LaYMg6 (P4/mmm) was studied in DFT (PBEsol), where its ΔEf equals -0.10 eV per atom.
VMo3Se4Te4 (P3m1) was studied in DFT-LDA (remark: doubtful: it includes the strain energy of another functional's geometry), where its ΔEf equals -0.49 eV per atom.
Within DFT (r2SCAN), CuAgGeSe3 (Cc) is found to have a ΔEf of -0.26 eV per atom.
Ni2PdPt3Si6 (Pmm2) was studied in hybrid DFT (HSE06), where its ΔEf equals -0.60 eV per atom.